Measurements on BaS (Fm-3m) find a band gap of 3.8 eV (rock salt, indirect).
Q: What does PBEsol give for NaCl-type BaS?
A: The theoretical band-gap energy is 2.04 eV.

Task: estimate the revPBE+D3(BJ) result for α-SnO (space group No. 129) (-1.6% biaxial strain in the (001) plane) (remark: without LO-TO splitting).
Answer: ω$_{max}$(Γ) 544 cm-1